DFT results

v2-sregTM gives monoclinic intermetallic Ti2W3Ni in No. 5 (at 8 GPa) an electronic density of states near the Fermi level (within about 0.2 eV) of 0.901 states/eV per atom.